BiInO2(10-10) slab in #194, 11.6-Å-thick slab
functional: r²SCAN
mean nearest-neighbour distance: 2.218 angstrom
extent of the slab's atomic coordinates along the surface normal: 10.62 angstrom
closest atom–atom distance: 2.112 angstrom

Ir (iridium) in #194, (0001) surface, 4.4-Å-thick slab
functional: GGA-PBEsol
γ_surf: 2.66 J m⁻²

KO2Cl in Cmcm, Te substituting for Cl, 1 in 8
functional: r2SCAN+D3(BJ)-ATM
total spin moment per cell: 1 μB

WVS4 in Pmma, sheet, 2 layers
functional: LDA
workfunction: 6.15 eV